First-principles data

formula & space group & case & functional & remark & result \\
\hline
gas-phase ion-pair formation e⁻ + Hmmp → mmp⁺ (rearranged) + H⁻ + e⁻ & - & parent molecule: 1-methoxy-2-methyl-2-propanol, mmp: 1-methoxy-2-methyl-2-propoxyl radical & r2SCAN-D4//ωB97X-D3(BJ) & not checked against measurements & thermochemical threshold at 0 K 9.15 eV \\
gas-phase dissociative ionization e⁻ + CoCp(CO)(N2) → CoCp(N2) + CO⁺ + 2 e⁻ & - & - & ωB97M-V//ωB97X-D3(BJ) & not checked against measurements; a ground state's spin is unsure & thermochemical threshold at 0 K 15.15 eV \\
I/Pt(111) adlayer system with atomic I & - & surface cell area 1.29 nm² & RPBE//rev-vdW-DF2 & - & adsorbate formation energy averaged over the layer, 0.8 nm⁻², with the chemical potential set by I2(g) -1.18 eV; adsorbate formation energy averaged over the layer, 1.6 nm⁻², with the chemical potential set by I2(g) -1.13 eV; adsorbate formation energy averaged over the layer, 2.3 nm⁻², with the chemical potential set by I2(g) -1.08 eV; adsorbate formation energy averaged over the layer, 3.1 nm⁻², with the chemical potential set by I2(g) -1.03 eV; adsorbate formation energy averaged over the layer, 3.9 nm⁻², with the chemical potential set by I2(g) -0.95 eV; adsorbate formation energy averaged over the layer, 4.7 nm⁻², with the chemical potential set by I2(g) -0.88 eV \\
IrCp(CO)2 adsorbed on Ir(211) & - & - & rev-vdW-DF2 & this method missed its lab check on binding energies; a pose with a barely broken bond is lower; some starts fell apart, so it may be short-lived & harmonic-oscillator adsorption free energy at 10 Pa, 200 °C -3.45 eV; harmonic-oscillator adsorption free energy at 10 Pa, 300 °C -3.14 eV; harmonic-oscillator adsorption free energy at 10 Pa, 400 °C -2.83 eV \\
an isolated pair of neutral C and Ga atoms & - & lowest electronic state found, positive if the Ga end is positive & scalar-relativistic r2SCAN & - & dipole moment at R = 0.4 Å 0.57 D; dipole moment at R = 0.45 Å -0.22 D; dipole moment at R = 0.5 Å -0.76 D; dipole moment at R = 0.6 Å -0.87 D; dipole moment at R = 0.7 Å 0.98 D; dipole moment at R = 0.8 Å 1.25 D \\
OsSi & Pm-3m & - & RPBE & not checked against measurements & Sharvin conductance per unit area through the (001) plane 0.464 ×10¹⁵ S/m²; Sharvin conductance per unit area through the (110) plane 0.493 ×10¹⁵ S/m²; Sharvin conductance per unit area through the (111) plane 0.508 ×10¹⁵ S/m²; ballistic conductance per area, mean over all planes 0.491 ×10¹⁵ S/m² \\
aqueous cleavage of the Si-B bond of SiH2(OH)-BH3⁻ (a cluster model of boron-doped silicon) by water & - & neat H₂O, 3 added explicit H₂O, direct route other than the lowest-lying one located, no intermediate adduct & r2SCAN-D4/SMD//B3LYP-D4 & this method missed its lab check & effective activation Gibbs energy at 25 °C (maximum rise above the lowest preceding minimum, reactants included) 117.5 kJ mol⁻¹ \\
adsorbed Ta(HBr)(NH2)Br2 on ε-TaN(10-11) (N termination) & - & - & r2SCAN+rVV10//rev-vdW-DF2 & the same calculation in rev-vdW-DF2 missed its lab check; some starts fell apart, so it may be short-lived & formation energy taking Ta(s), HBr(g), NH3(g) and H2(g) as the reference states -6.10 eV \\
AlN(0001) surface terminated by NH2 on three quarters of the top Al and by NH3 on the remaining quarter & - & (2,4-dimethylpentadienyl)(ethylcyclopentadienyl)ruthenium adsorbed, 1.00 nm² supercell & transition-state theory on HSE06-D3(BJ)//r2SCAN+rVV10 & not checked against measurements; crowded by its periodic images; the polar slab has an unscreened field & Arrhenius activation energy for molecular desorption (250 °C) 0.72 eV; common logarithm of k_des in s⁻¹ for the molecularly adsorbed species leaving intact at 150 °C 9.1; common logarithm of k_des in s⁻¹ for the molecularly adsorbed species leaving intact at 250 °C 10.8; common logarithm of k_des in s⁻¹ for the molecularly adsorbed species leaving intact at 350 °C 11.9; common logarithm of k_des in s⁻¹ for the molecularly adsorbed species leaving intact at 450 °C 12.6 \\
N2O/β-Si3N4(0001) with 6.0 F nm⁻² and 6.0 NH nm⁻² & - & intact molecule, surface coverage 0.67 nm^-2 & r2SCAN+rVV10 & - & Q_Bader(adsorbate), net 0.00 e; adsorption-induced vacuum level shift -0.01 eV \\
amorphous Al2O3 surface with 7.2 OH groups per nm² & - & band of the O-H stretch of hydrogen-bonded OH bonded to two Al (one mode per cell), cell area 1.1 nm² & r2SCAN+rVV10 & such values missed their lab check in r2SCAN+rVV10; one small patch, and a learned potential made the glass & wave number (harmonic) 3428 cm-1; harmonic wavenumber with deuterium substituted for hydrogen 2499 cm-1 \\
6-atom gold cluster on an unsupported MoS2 monolayer with one out of 16 upper-layer S atoms missing & - & lowest-energy structure found, unreacted with the surface & PBEsol & the same calculation in r2SCAN+rVV10 missed its lab check & formation energy per atom with respect to bulk metal 0.99 eV; energy released per atom on forming the adsorbed cluster from free gas-phase atoms (positive if exothermic) 2.75 eV \\
wz-AlN with Zr and compensating vacancies on 6.25% and 2.08% of the cation lattice sites, respectively & - & (0001) film, -2% epitaxial strain, one Al44Zr3N48 SQS supercell, single-domain state & r2SCAN+rVV10 & not checked against measurements & piezoelectric constant e33 2.02 C m⁻²; piezoelectric constant e31 -0.79 C m⁻²; piezoelectric constant e15 -0.44 C m⁻²; substrate-clamped piezoelectric coefficient (e31,f) -1.46 C m⁻² \\
amorphous In-Zn oxide (In:Zn = 2:1) & - & Zn atom (with a share of the trapped electrons; neighbours O at 1.90, 1.94 and 2.19 Å; nearest metal In at 2.72 Å; 1.76 Å from the defect) at an O vacancy holding one H (charge -1; as H on metal; the missing O was bonded to 3 In and 1 Zn; nearest metals Zn at 1.8 Å, In at 1.8 Å, In at 2.2 Å, Zn at 2.9 Å and In at 3.2 Å) & LAK on r2SCAN geometries & such values missed their lab check; a learned potential made the glass; it may ionize in a larger cell; metals trap two of the electrons, and in HSE06 such forms are almost never as stable as charge +1 & C_Q(⁶⁷Zn) 27.2 MHz; EFG tensor asymmetry 0.57 \\
an O vacancy with 2 Al in place of 2 Hf beside it near the interface of monoclinic HfO2(001) on amorphous SiO2 & - & 0.7 Å into the monoclinic HfO2 from interface 1 & HISS & one site in one model; a hybrid's energy for a metal is a doubtful reference; not checked against measurements & passivation reaction energy (negative if exothermic) exchanging atoms with fcc Al and hcp Hf (Fermi level at mid-gap of monoclinic HfO2) 4.19 eV \\
the gas-phase dissociative ionization e⁻ + CuCp(OH) → CuCp⁺ + OH + 2 e⁻ & - & - & r2SCAN-D4//ωB97X-D3(BJ) & not checked against measurements & thermochemical threshold at 0 K 10.76 eV \\
In(NMe2)3 adsorbed on bare wurtzite ZnO(10-10) & - & coverage 0.54 per nm², intact & r2SCAN+rVV10 & - & Q_Bader(adsorbate), net 0.23 e; adsorption-induced vacuum level shift -0.93 eV \\
zinc blende GaAs & F-43m & arsenic on the gallium site (AsGa), overall spin moment 1 μB when the defect charge is +1, 0 μB when it is 0 & HSE06 & this level is far from its measurements & generalised configuration coordinate offset ΔQ between the +1 and 0 charge states 1.59 amu^½ Å; largest atomic displacement between the +1 and 0 charge states 0.06 Å \\
the bcc Mo(110) / 7 atomic planes of N-terminated rock-salt TiN(111) / bcc Mo(110) junction & - & listed from the bottom up, matched at 10:9:10 surface cells, strained by up to 0.9%, close-packed rows parallel & PBEsol & the same calculation in r2SCAN missed its lab check; an idealized interface & interface work of adhesion, TiN/top Mo 5.61 J m-2 \\
SiH3(NMe2) adsorbed on bare Ge(100), with buckled dimers (p(2×2)) & - & coverage 0.78 per nm², intact & ωB97M-V//r2SCAN+rVV10 & the same calculation in r2SCAN+rVV10 missed its lab check & E_slab+ads − E_slab − E_ads,free -1.58 eV \\
C & Fd-3m & Cu on C's site, charge -1, spin 1, about C2v symmetry, nucleus: C with 4 C at 1.54 to 1.56 Å, 2.86 Å from the atom with the most spin, mean of 2 alike & r2SCAN on HSE06 geometries & in a test radical the isotropic part was over 25% off the all-electron value & carbon-13 contact hyperfine coupling 5.83 MHz; ¹³C anisotropic hyperfine parameter b (A∥ = a + 2b) 0.62 MHz \\
the reaction CH3C(C)OH* + O* → CH3C(C)O* + OH* on Ru(0001) & - & - & harmonic transition-state theory on rev-vdW-DF2 & this method missed its lab check on barriers; no saddle was found on the path & base-10 logarithm of the per-site forward rate constant in s⁻¹ at 200 °C and unit coverages 7.9; base-10 logarithm of the per-site forward rate constant in s⁻¹ at 300 °C and unit coverages 9.0; base-10 logarithm of the per-site forward rate constant in s⁻¹ at 400 °C and unit coverages 9.7 \\
bare non-crystalline InGaZnO4 & - & F atom (in a molecule with no bond to the surface; bonded to H; donating an H bond to O) of intact adsorbed HF, adsorbed at an areal density of 0.86/nm² & PBEsol ΔSCF on r2SCAN+rVV10 geometries & not checked against measurements; one small patch, and a learned potential made the glass; at best metastable, as a reacted form is lower & F 1s core-level shift (CLS) from the line of F bound to H in gas-phase HF -3.68 eV \\
polar orthorhombic (Pca21) HfO2 with Sc on 12.5% of the cation sites and F on 6.25% of the anion sites & - & stress-free, one quasi-random Hf28Sc4O60F4 cell, lowest unconstrained path found for polarization reversal in 32 formula units & LDA & not checked against measurements & barrier height for polarization switching 47.0 meV per formula unit \\
P21/c ZrO2 with 6.25% of the cations replaced by Sc, charge-balanced by O vacancies at 1.56% site concentration & - & on a (001) polar-phase template at -1% epitaxial strain, in its own energetically favored orientation, one Zr30Sc2O63 quasirandom configuration & LDA & not checked against measurements & energy relative to the polar orthorhombic Pca2_1 film -29.1 meV per formula unit \\
Si at the coincidence interface of Cu(111) with Si-terminated 3C-SiC(111) & - & one solute per 0.72 nm² of interface, lattice-matched at 13:9 surface cells with a 13.9° twist, mismatch strain of -1.4% and -1.4% taken up by SiC & r2SCAN & this method missed its lab check; an idealized interface, with no sites tried inside the SiC; the conductor would break within itself first; includes a transfer of charge that parted faces wouldn't have & free-surface minus interface segregation energy per solute atom (Rice-Wang, negative = embrittling), with the solute on the SiC fracture surface -0.50 eV; shift in the work of separation per unit interface area due to segregation, for cleavage leaving the solute on SiC -0.11 J m-2 \\
reaction TaCp(CO)4* → Ta(cyclo[CCHCHCHCH])(CO)4* + H* on Si-terminated TaSi2(10-12) & - & - & optB88-vdW//rev-vdW-DF2 & this method puts whole depositions too far uphill; the surface itself rearranges & reaction energy with each species adsorbed separately -0.46 eV \\
ZrSiO4 & I4_1/amd & aluminum-on-silicon substitution (AlSi) & r2SCAN with HSE06 band edges + a polaron self-interaction correction & the host's gap may be too narrow; this method missed its lab check & transition level ε(0/−) measured from the VBM 1.02 eV; transition level ε(0/−) measured down from the CBM 5.42 eV \\
reaction Ru(dmbd)(CO)* → Ru(CO)* + dmbd* on Al-terminated RuAl(100) & - & dmbd: 2,3-dimethylbutadiene & harmonic transition-state theory on optB88-vdW//rev-vdW-DF2 & the same calculation in rev-vdW-DF2 missed its lab check on barriers; a much lower path may exist; only an estimate, as no saddle converged & log10(kf/s⁻¹) at 200 °C -0.9; log10(kf/s⁻¹) at 300 °C 1.6; log10(kf/s⁻¹) at 400 °C 3.4; log10 of the reverse reaction rate per site in s⁻¹ at unit coverages and 300 °C 6.3 \\
amorphous SiO2 of ordinary density, built by bond switching & - & reaction Si-O + H2O → Si-OH + H-O of one molecule with one Si-O bond, at one 1.62 Å bond picked as typical, with the attacked Si bonded to 4 O, and the leaving O to 2 Si at an angle of 157° to the bond & r2SCAN+rVV10 & not checked against measurements; the glass is a bond-switching model & insertion energy of the intact molecule from the gas phase to a site beside the bond in the empty glass -0.43 eV \\
Si-site As at the commensurate WSi2(110)/TaN(0001) heterointerface, with tetragonal WSi2 and Ta-terminated TaN of WC type & - & substituting for Si 3.4 Å from the interface plane, one solute atom per 0.71 nm², matched at 4:9 surface cells, rotated by 0.2°, TaN strained by 3.1% and 2.3% & r2SCAN & not checked against measurements; an idealized interface, with no sites tried inside the TaN & energy of the segregated solute minus that of the solute on a substitutional site in bulk WSi2 -0.28 eV \\
4H-SiC & - & osmium-on-silicon substitution (OsSi), Si_h site, net magnetic moment 0 μB when the charge is 0 and 1 μB when it is -1 & HISS & this method missed its lab check & transition level ε(0/−) measured from the VBM 3.15 eV; transition level ε(0/−) measured down from the CBM 0.53 eV \\